formula; system; theory; remark; result
non-crystalline In–Ga–Zn oxide with [In]:[Ga]:[Zn] = 2:3:1; "Ga atom (bonded to 5 O; 3.80 Å from the defect) at an O vacancy (charge +2; the missing O was bonded to 4 In; nearest metals In at 2.2 Å, In at 2.4 Å, In at 2.6 Å, Ga at 2.7 Å and In at 2.8 Å)"; HSE06 on r2SCAN geometries; "such values missed their lab check; a learned potential made the glass"; C_Q (e²qQ/h) of ⁷¹Ga 11.3 MHz
amorphous Ga-Zn oxide (Ga:Zn = 1:5); "Ga atom (with a share of the trapped electrons; neighbours O at 1.86, 1.90 and 1.91 Å; nearest metal Zn at 2.40 Å; 1.45 Å from the defect) at an O vacancy (charge 0; the missing O was bonded to 1 Ga and 3 Zn; nearest metals Ga at 1.4 Å, Zn at 1.7 Å, Zn at 2.0 Å, Zn at 2.3 Å and Zn at 3.4 Å)"; HSE06 on r2SCAN geometries; "such values missed their lab check; a learned potential made the glass"; "C_Q (e²qQ/h) of ⁷¹Ga -14.5 MHz; η_Q 0.13"
non-crystalline Ga-Zn oxide of metal composition Ga:Zn = 2:1; "Ga atom (bonded to 4 O; 3.54 Å from the defect) at interstitial H (charge -1; as a hydroxyl; nearest metals Zn at 2.4 Å, Ga at 2.4 Å, Ga at 2.4 Å, Zn at 2.5 Å and Ga at 2.6 Å)"; LAK on r2SCAN geometries; "such values missed their lab check; a learned potential made the glass; metals trap two of the electrons; includes a lasting rearrangement of the glass; the sign means little, as η is near 1"; C_Q (e²qQ/h) of ⁷¹Ga 13.9 MHz
non-crystalline In–Ga–Zn oxide with [In]:[Ga]:[Zn] = 1:4:1; Ga atom (bonded to 6 O at 1.91 to 2.19 Å), no defects, quench #6; r²SCAN; "such values missed their lab check; a learned potential made the glass"; "C_Q (e²qQ/h) of ⁷¹Ga 17.9 MHz; η_Q 0.63"